mTASK predicts that Lu2Pt2O7 (space group Fd-3m) (-3.6% biaxial strain in the (111) plane) has an onset of strong absorption (10 per μm) of 3.478 eV, a reflectance at 589 nm of 19.64 %, a refractive index at 589 nm of 2.592, an extinction coefficient at 589 nm of 0.000, a refractive index at 193 nm of 1.852 and an extinction coefficient at 193 nm of 1.267.
HSE06 hybrid DFT gives MgTe (space group Fm-3m) (uniaxial strain ε = +0.5% along [001]) an onset of strong absorption (10 per μm) of 3.155 eV, a reflectance at 589 nm of 25.11 %, a refractive index at 589 nm of 3.009, an extinction coefficient at 589 nm of 0.000, a refractive index at 193 nm of 2.003 and an extinction coefficient at 193 nm of 2.710.
evGW0@PBEsol gives AuBSe2 (space group I-42d) an onset of strong absorption (10 per μm) of 2.508 eV, a reflectance at 589 nm of 33.24 %, a refractive index at 589 nm of 3.716, an extinction coefficient at 589 nm of 0.155, a refractive index at 193 nm of 2.222 and an extinction coefficient at 193 nm of 1.496.
r2SCAN meta-GGA predicts that Sb2TeO6 (space group Cmce) (remark: doubtful: it relaxed to a cell whose proportions differ from the given one's by over 8%) has an onset of strong absorption (10 per μm) of 3.515 eV, a reflectance at 589 nm of 17.21 %, a refractive index at 589 nm of 2.413, an extinction coefficient at 589 nm of 0.093, a refractive index at 193 nm of 2.148 and an extinction coefficient at 193 nm of 1.288.
r2SCAN meta-GGA predicts that AgAuSiSSe2 (space group P2_1) (remark: doubtful: the cells may differ in a second way, such as a distortion that only some of them made, so their differences needn't come from the stated change) has an onset of strong absorption (10 per μm) of 2.812 eV, a reflectance at 589 nm of 24.22 %, a refractive index at 589 nm of 2.938, an extinction coefficient at 589 nm of 0.029, a refractive index at 193 nm of 1.862 and an extinction coefficient at 193 nm of 1.589.
HSE03 gives LiCu3ZrTe4 (space group P-43m) (+1.2% shear strain between [001] and [110]) an onset of strong absorption (10 per μm) of 2.665 eV, a reflectance at 589 nm of 27.63 %, a refractive index at 589 nm of 3.216, an extinction coefficient at 589 nm of 0.000, a refractive index at 193 nm of 1.831 and an extinction coefficient at 193 nm of 1.352.
OFR2 gives C3H3BrO2 (space group Cmc2_1) (external pressure of 2 GPa) an onset of strong absorption (10 per μm) of 2.936 eV, a reflectance at 589 nm of 13.40 %, a refractive index at 589 nm of 2.155, an extinction coefficient at 589 nm of 0.000, a refractive index at 193 nm of 1.435 and an extinction coefficient at 193 nm of 0.511.
rev-vdW-DF2 predicts that H2Ca2O3 (space group P-3m1) (uniaxially strained by +1.6% along [11-20], zero transverse strain) has an onset of strong absorption (10 per μm) of 4.988 eV, a reflectance at 589 nm of 8.235 %, a refractive index at 589 nm of 1.805, an extinction coefficient at 589 nm of 0.000, a refractive index at 193 nm of 1.909 and an extinction coefficient at 193 nm of 0.420.
rMS-RPBEl gives AuCl3 (space group P21/c) (+0.75% biaxial strain in the (001) plane) an onset of strong absorption (10 per μm) of 1.981 eV, a reflectance at 589 nm of 26.52 %, a refractive index at 589 nm of 2.900, an extinction coefficient at 589 nm of 0.760, a refractive index at 193 nm of 1.649 and an extinction coefficient at 193 nm of 0.478.
mBJ gives BaAgPSe4 (space group I-4) an onset of strong absorption (10 per μm) of 3.280 eV, a reflectance at 589 nm of 17.19 %, a refractive index at 589 nm of 2.417, an extinction coefficient at 589 nm of 0.001, a refractive index at 193 nm of 1.869 and an extinction coefficient at 193 nm of 1.121.
Experiment gives PbCO3 (cerussite, Pnma) a refractive index of 1.99 (at 589 nm, mean over optical directions). HSE06 hybrid DFT gives PbCO3 (space group Pmmn) an onset of strong absorption (10 per μm) of 5.381 eV, a reflectance at 589 nm of 12.02 %, a refractive index at 589 nm of 2.061, an extinction coefficient at 589 nm of 0.000, a refractive index at 193 nm of 2.760 and an extinction coefficient at 193 nm of 0.772.
GW (G₀W₀@r2SCAN) predicts that GaBr2 (space group C2/m) (external pressure of 3 GPa) has an onset of strong absorption (10 per μm) of 4.829 eV, a reflectance at 589 nm of 12.13 %, a refractive index at 589 nm of 2.069, an extinction coefficient at 589 nm of 0.000, a refractive index at 193 nm of 2.350 and an extinction coefficient at 193 nm of 0.785.